Simulation summary

* Ni(acac)2 adsorbed on Al/Ni-terminated NiAl(110) precovered with 3.0 C2H5 per nm², 1.64 nm² cell, acac: acetylacetonate: RPBE//rev-vdW-DF2 (remark: the same calculation in rev-vdW-DF2 missed its lab check on clean surfaces) adsorption energy, with more negative values meaning stronger binding 0.28 eV, ΔΔE_ads vs. clean surface (positive = weaker binding) 0.21 eV
* Ru(CH2CHCHCH2)(PhEt) adsorbed on Ru(0001) precovered with 7.5 NH per nm², 1.59 nm² cell, PhEt: ethylbenzene: optB88-vdW//rev-vdW-DF2 (remark: the same calculation in rev-vdW-DF2 missed its lab check on clean surfaces; an adsorbate's ring lies on the surface, and has nearly left its metal; the layer has a lower arrangement that the search missed) adsorption energy, with more negative values meaning stronger binding -1.51 eV
* CuCl adsorbed on Al-terminated θ-CuAl2(001) precovered with 19.2 H per nm², 1.46 nm² cell: rev-vdW-DF2 (remark: this method missed its lab check on clean surfaces) adsorption energy, with more negative values meaning stronger binding -3.67 eV
* H₂ adsorbed on the Cl-precovered (8.0 nm⁻²), Si-terminated (112) surface of tetragonal WSi₂, supercell area of 1.24 nm²: r2SCAN+rVV10//rev-vdW-DF2 (remark: the same calculation in rev-vdW-DF2 missed its lab check on clean surfaces; the surface itself rearranges; the layer has a lower arrangement that the search missed; may include a further rebuilding of the surface) adsorption energy, with more negative values meaning stronger binding -0.11 eV, ΔΔE_ads vs. clean surface (positive = weaker binding) -0.05 eV